DFT results

LiNbO3-type MgTiO3 [R3c], (10-14) surface / DFT (r2SCAN) / specific surface energy 1.5 J/m^2
Ti5Al2CN2 [No. 166], (01-12) surface / DFT (r2SCAN) / specific surface energy 1.9 J/m^2
SrGe2 [P-3m1], (01-11) surface / r2SCAN+rVV10 / specific surface energy 0.7 J/m^2
Sc5ZrN4 [No. 12], (001) surface / DFT (r2SCAN) / specific surface energy 1.8 J/m^2
ZrTe4 [P21/m], (201) surface / r2SCAN+rVV10 / specific surface energy 0.2 J/m^2
Ti2NbBi [P42/mmc], (102) surface / DFT (LDA) / specific surface energy 1.7 J/m^2
Ca2CdSe3 [No. 9], (33-1) surface / r2SCAN+rVV10 / specific surface energy 0.5 J/m^2
NaAl6Sb7Te8Cl24 [No. 1], (001) surface / r2SCAN+rVV10 / specific surface energy 0.2 J/m^2
La2SeF4 [No. 166], (10-14) surface / DFT (r2SCAN) / specific surface energy 0.7 J/m^2
LiTa2Se4 [P-3m1], (0001) surface / r2SCAN+rVV10 / specific surface energy 0.2 J/m^2
SrSc2O4 [Cmcm], (131) surface / DFT (r2SCAN) / specific surface energy 1.1 J/m^2
CaLaCoNbO6 [No. 7], (010) surface / DFT (r2SCAN) / specific surface energy 1.1 J/m^2
KCaBiCl6 [No. 4], (11-1) surface / DFT (r2SCAN) / specific surface energy 0.2 J/m^2
La2GdSi2 [No. 127], (201) surface / DFT (r2SCAN) / specific surface energy 1.0 J/m^2
Fe7Ni2 [No. 164], (01-11) surface / DFT (r2SCAN) / specific surface energy 2.5 J/m^2
CaUO4 [R-3m], (01-12) surface / DFT (r2SCAN) / specific surface energy 0.7 J/m^2
Er2O2Te [I4/mmm], (105) surface / DFT (r2SCAN) / specific surface energy 0.9 J/m^2
AcAlO3 [No. 221], (110) surface / DFT (r2SCAN) / specific surface energy 1.7 J/m^2
RbAlTi3O8 [No. 8], (20-1) surface / DFT (r2SCAN) / specific surface energy 0.6 J/m^2
Y2MgZn3 [P-3m1], (11-20) surface / DFT (r2SCAN) / specific surface energy 1.2 J/m^2
U2V2O11 [P21/c], (010) surface / DFT (r2SCAN) / specific surface energy 0.4 J/m^2
LiAg6F12 [No. 148], (12-32) surface / DFT (r2SCAN) / specific surface energy 0.3 J/m^2
CaCo2O4 [No. 59], (201) surface, nonmagnetic calculation / r2SCAN+U / specific surface energy 1.6 J/m^2
Zr4CN [Imma], (110) surface / DFT (r2SCAN) / specific surface energy 1.7 J/m^2